Simulation summary

trigonal B2C2HgLi [P-3m1, #164], under an applied pressure of 6 GPa by PBE+D3(BJ) -> change in volume -5.998 %
Ni4GeSi [P-6m2], at 12 GPa by DFT-PBE -> change in volume -5.447 %